Simulation summary

crystal & case & method & remark & log10 of the ratio of the uptake rate on Co(0001) to that on SiO2 at 250 °C \\
\hline
bare Co(0001) vs. a-SiO2 (4.1 OH/nm²) & initial uptake of MoCl5 after the inhibitor (dimethylamino)trimethylsilane (100 Pa; a full layer wherever it stays), partial pressure of the precursor: 10 Pa & transition-state theory on optB88-vdW//r2SCAN+rVV10 (no better than guessing on published processes) & r2SCAN+rVV10 missed its lab check on sticking probabilities; first steps on ideal surfaces, not a film's selectivity; one patch of a glass that a learned potential made; the slab has a lower form; this approach missed its lab check on selectivity; uptake on Co(0001) is rough & 13.7 \\